Task: estimate the r2SCAN result for tetragonal GaIrNbNi in No. 119.
Answer: colour CIELAB (L*) 79, colour CIELAB (a*) 3, colour CIELAB (b*) 3 and colour CIELAB (C*) 4

Task: estimate the r2SCAN result for orthorhombic CaGa2Y in No. 38.
Answer: colour CIELAB (L*) 75, colour CIELAB (a*) 0.00, colour CIELAB (b*) 2 and colour CIELAB (C*) 2

Q: What does r2SCAN give for Ca2Pd3Sn2 in C2/m?
A: The colour CIELAB (L*) is 77, the colour CIELAB (a*) is 3, the colour CIELAB (b*) is 2 and the colour CIELAB (C*) is 4.

Q: What does r2SCAN give for ZrCu3Zn2 in P63/mmc?
A: The colour CIELAB (L*) is 79, the colour CIELAB (a*) is 4, the colour CIELAB (b*) is 9 and the colour CIELAB (C*) is 10.

Task: estimate the r2SCAN result for cubic CuGaPtRh in No. 216.
Answer: colour CIELAB (L*) 79, colour CIELAB (a*) 0.00, colour CIELAB (b*) 6 and colour CIELAB (C*) 6

Task: estimate the r2SCAN+rVV10 result for Ga4Bi3As in R3m.
Answer: colour CIELAB (L*) 70, colour CIELAB (a*) 1, colour CIELAB (b*) 2 and colour CIELAB (C*) 2

Q: What does r2SCAN give for trigonal Nb3SbV8 in No. 156?
A: The colour CIELAB (L*) is 82, the colour CIELAB (a*) is 0.00, the colour CIELAB (b*) is 1 and the colour CIELAB (C*) is 1.

Q: What does r2SCAN give for NiAs-type CrSb?
A: The colour CIELAB (L*) is 76, the colour CIELAB (a*) is -2, the colour CIELAB (b*) is 2 and the colour CIELAB (C*) is 3.